Calculated properties

## rutile TiO2 in P42/mnm, Mo on Ti's site, charge 0, spin 1, about C2h symmetry, nucleus: Mo with 6 O at 1.97 to 2.05 Å, part of the defect and with the most spin
PBEsol on HSE06 geometries results
Voronoi spin population of the atom: 1.189 electrons

## magnesia (MgO) in Fm3̄m, #225, F_O-N_O pair, charge +1, spin 1/2, about C2 symmetry, nucleus: Mg with 4 O at 2.02 to 2.10 Å, 1 N at 2.10 Å and 1 F at 2.25 Å, 2.1 Å from the atom with the most spin, mean of 2 alike
HSE06 results
Voronoi spin population of the atom: 0.000 electrons
local s-channel spin population (PAW-sphere projection): -0.001 electrons
local p-channel spin population (PAW-sphere projection): -0.001 electrons

## diamond cubic Si in Fd-3m, Ge on Si's site next to Te on Si's site, charge +1, spin 1/2, about C3v symmetry, nucleus: Te with 3 Si at 2.63 to 2.64 Å and 1 Ge at 2.73 Å, part of the defect, 2.73 Å from the atom with the most spin
r2SCAN on HSE06 geometries results
remark: probably depends on the cell's size; sensitive to the k-mesh
Voronoi spin population of the atom: 0.009 electrons

## zinc-blende GaAs in F-43m, interstitial Fe, charge +2, spin 2, about C3v symmetry, nucleus: Ga with 4 As at 2.43 to 2.55 Å, 5.02 Å from the atom with the most spin, mean of 3 alike
PBEsol on HSE06 geometries results
Voronoi spin population of the atom: 0.021 electrons

## wurtzite gallium(III) nitride, As_N-Mn_Ga pair, charge +1, spin 3/2, about Cs symmetry, nucleus: Ga with 4 N at 1.93 to 1.95 Å, 3.29 Å from the atom with the most spin, mean of 2 alike
PBEsol on HSE06 geometries results
Voronoi spin population of the atom: 0.013 electrons

## diamond (carbon), Mg_C-S_C pair, charge -1, spin 1/2, about Cs symmetry, nucleus: C with 3 C at 1.52 to 1.54 Å and 1 S at 1.71 Å, 1.71 Å from the atom with the most spin, mean of 2 alike
r2SCAN on HSE06 geometries results
remark: this charge is never the stable one; probably depends on the cell's size
Voronoi spin population of the atom: 0.017 electrons

## 4H-carborundum, Cl_C-P_C pair, 4H polytype, charge -1, spin 1/2, on the hexagonal site of C and the quasi-cubic site of C, about C1 symmetry, nucleus: Si with 4 C at 1.88 to 1.89 Å, 2.68 Å from the atom with the most spin
DD-PBE0 on HSE06 geometries results
remark: probably depends on the cell's size
Voronoi spin population of the atom: 0.057 electrons

## monoclinic ZrO2 in P21/c, Cl on O's site next to Ga on Zr's site, charge -1, spin 1/2, on the O site with 3 Zr at a mean 2.09 Å, about C1 symmetry, nucleus: Ga with 5 O at 1.90 to 2.11 Å and 1 Cl at 2.34 Å, part of the defect, 4.63 Å from the atom with the most spin
PBEsol on HSE06 geometries results
remark: this charge is never the stable one
Voronoi spin population of the atom: 0.001 electrons

## zinc-blende SiGe in F-43m, Sn on Ge's site next to a vacancy of Si, an ordered alloy, charge -1, spin 1/2, about Cs symmetry, nucleus: Ge with 3 Si at 2.40 to 2.46 Å and 1 Sn at 2.94 Å, 3.75 Å from the atom with the most spin
DD-PBE0 on HSE06 geometries results
remark: sensitive to the k-mesh
Voronoi spin population of the atom: -0.015 electrons

## monoclinic hafnium dioxide, La_Hf-W_Hf pair, charge -1, spin 1, about C1 symmetry, nucleus: Hf with 7 O at 2.04 to 2.24 Å, 3.38 Å from the atom with the most spin
DD-PBE0 on HSE06 geometries results
Voronoi spin population of the atom: 0.006 electrons

## cubic yttrium(III) oxide, Zn_Y, charge +2, spin 3/2, on the Y site with 6 O at a mean 2.28 Å, about C3 symmetry, nucleus: Y with 6 O at 2.21 to 2.36 Å, 2.31 Å from the atom with the most spin, mean of 3 alike
DD-PBE0 on HSE06 geometries results
remark: a lower, rearranged state exists; the ground state is unsure
Voronoi spin population of the atom: -0.008 electrons

## corundum (aluminium oxide), La_Al-Oᵢ pair, charge +2, spin 1, about C1 symmetry, nucleus: La with 11 O at 2.11 to 3.06 Å, part of the defect, 4.18 Å from the atom with the most spin
HSE06 results
Voronoi spin population of the atom: 0.021 electrons
local s-channel spin population (PAW-sphere projection): 0.002 electrons
local p-channel spin population (PAW-sphere projection): 0.013 electrons
d-orbital spin population in the atom's PAW sphere: 0.006 electrons
f-orbital spin population in the atom's PAW sphere: 0.002 electrons